Calculated properties

| Crystal | Space group | System | Theory | Remark | C$_{Q}$(⁵⁹Co) [MHz] | Quadrupole asymmetry parameter |
|---|---|---|---|---|---|---|
| monoclinic HfO2 | P21/c | interstitial Co, charge +2, spin 1/2, about Ci symmetry, nucleus: Co with 4 O at 1.87 to 1.89 Å and 2 Hf at 2.53 Å, part of the defect and with the most spin | DFT-HSE06 | not checked against measurements | 67.4 | 0.26 |